Computed values

## Al2O3 (Cmc21)
hybrid DFT (HSE06) results
calculated energy band gap: 6.05 eV
measured: Al2O3 (phase not stated): band gap 8.8 eV (direct)

## monoclinic CoMn$_{5}$S$_{4}$ (Pm, monoclinic)
DFT (r2SCAN) results
maximum magnetic moment on an individual atom: 4.18 Bohr magnetons
μ_0M_s: 0.00 T
energetic preference for ferromagnetism over the lowest-lying alternative ordering: -71 meV per magnetic atom

## tetragonal Cu$_{2}$KSe$_{2}$(105) (I4/mmm, tetragonal)
r2SCAN+rVV10 results
vacuum work function: 4.02 eV

## hexagonal Al$_{5}$GeN$_{5}$O$_{2}$ (P6$_{3}$mc, hexagonal)
DFT (r2SCAN) results
ρ: 3.91 g/cc
E$_{coh}$ per atom: 5.64 eV/atom

## hexagonal Be$_{4}$Ge$_{4}$Hf$_{3}$Sc(30$\bar{3}$1) (P$\bar{6}$m2, hexagonal)
DFT-PBEsol results
surface energy: 2.05 J/m²

## Pb2SnO6 (Pnnm)
hybrid DFT (HSE06) results
volume per atom: 13.2 Å³ per atom

## rhombohedral Al$_{2}$CGa (R$\bar{3}$m, rhombohedral)
G₀W₀@r2SCAN results
τ$_{e}$ at 2 eV (G₀W₀): 16.0 fs
G0W0 electron inelastic mean free path at 2 eV: 17.1 nm
G0W0 electron inelastic mean free path at 5 eV: 3.1 nm
τ$_{h}$ at 2 eV (G₀W₀): 11.1 fs
inelastic scattering length of holes at 2 eV in the G0W0 approximation: 7.8 nm

## CaMg4SnBi2 (P63/mmc)
perturbation theory (r2SCAN) results
ε$_{∞}$ used in AMSET: 12.5

## tetragonal HMo$_{3}$V$_{2}$(114) (I$\bar{4}$m2, tetragonal)
DFT-PBEsol results
surface energy: 3.03 J/m²

## monoclinic AsO$_{6}$Sb$_{3}$(100) (P2$_{1}$, monoclinic)
r2SCAN+rVV10 results
surface energy: 0.22 J/m²

## tetragonal K$_{3}$PSr$_{2}$ (P4/nmm, tetragonal)
DFT (r2SCAN) results
modulus of rigidity: 5 GPa
elastic modulus: 13 GPa

## tetragonal Be$_{7}$HgTe$_{10}$Zn$_{2}$ (P$\bar{4}$m2, tetragonal)
r2SCAN+rVV10 results
decomposition energy (negative if stable): 25 meV atom⁻¹

## tetragonal ordered AgHg$_{0.75}$Zn$_{0.25}$AuO$_{4}$ (P$\bar{4}$, tetragonal)
r2SCAN+rVV10 results
net magnetic moment μ: 0.00 μB/atom

## cubic OSc$_{3}$Zn$_{3}$ (Fd$\bar{3}$m, cubic)
DFT (r2SCAN) results
modulus of rigidity: 83 GPa
elastic modulus: 199 GPa

## pyrochlore lutetium dititanate(331)
DFT (r2SCAN) results
surface energy: 1.29 J/m²

## tetragonal O$_{6}$Sb$_{2}$Tl (P4$_{2}$/mnm, tetragonal)
DFT (r2SCAN) results
net magnetic moment μ: 0.00 μB/atom